Crystal & System & Method & Remark & Result \\
\hline
gaseous ZrCl3I & name: trichloroiodozirconium & PBE0-D3(BJ)//ωB97X-D3(BJ) & - & vertical ionization energy 10.10 eV \\
gaseous LaI2 & name: lanthanum diiodide & B2GP-PLYP-D3(BJ)//ωB97X-D3(BJ) & - & vertical ionization energy 5.87 eV \\
gaseous Zr(MeCp)2Me & name: methylbis(methylcyclopentadienyl)zirconium & PBE0-D3(BJ)//ωB97X-D3(BJ) & not checked against measurements & vertical ionization energy 5.55 eV; adiabatic ionization energy 5.54 eV; vertical electron affinity 0.00 eV \\
gaseous CClBr & name: bromochloromethylene & r²SCAN-D4//ωB97X-D3(BJ) & this method's mean absolute error is over its lab check's limit & vertical ionization energy 9.51 eV \\
gaseous TeH(OEt) & name: ethoxohydridotellurium & B2GP-PLYP-D3(BJ)//ωB97X-D3(BJ) & not checked against measurements & vertical ionization energy 8.46 eV; adiabatic ionization energy 8.13 eV; adiabatic electron affinity 0.71 eV; anion vertical detachment energy 1.59 eV \\
gaseous Mo(OMe) & name: methoxomolybdenum & CCSD(T)//ωB97X-D3(BJ) & not checked against measurements & vertical ionization energy 7.38 eV; adiabatic ionization energy 7.10 eV; vertical electron affinity 0.74 eV; adiabatic electron affinity 0.80 eV; anion vertical detachment energy 0.81 eV \\
gaseous Si(NH2)2 & name: diamidosilicon & B2GP-PLYP-D3(BJ)//ωB97X-D3(BJ) & not checked against measurements & vertical ionization energy 8.71 eV; adiabatic ionization energy 8.13 eV \\
gaseous Mo(acac) & name: (acetylacetonato)molybdenum & B2GP-PLYP-D3(BJ)//ωB97X-D3(BJ) & not checked against measurements; a ground state's spin is unsure & vertical ionization energy 5.68 eV; adiabatic ionization energy 5.24 eV; vertical electron affinity 0.35 eV; adiabatic electron affinity 0.73 eV; anion vertical detachment energy 0.97 eV \\